First-principles data

Formula & Symmetry & System & Functional & Calculated E_g (direct) [eV] \\
\hline
monoclinic palladium selenite & P2_1/m, #11 & -2.4% biaxial strain in the (001) plane & r2SCAN0 & 4.102 \\